Simulation summary

DFT (PBEsol) run on tetragonal (P42/nmc) Hf0.5Zr0.5O2 with Ti on 12.5% of the cation sites, clamped to the polar phase's (001) plane at +2% biaxial strain, in its own lowest orientation, one quasi-random Hf14Zr14Ti4O64 cell (remark: the same calculation in r2SCAN+rVV10 missed its lab check; the tetragonal cell is distorted, and is tetragonal only on average) finished: orientationally averaged static dielectric constant, clamped cell = 33.9, static ε^S33 in the film frame, with the fourfold axis in the film plane = 36.8, lowest principal clamped static permittivity ε^S = 19.7, intermediate principal static κ at fixed strain = 36.5, greatest principal value of the static relative permittivity tensor at zero strain change = 45.5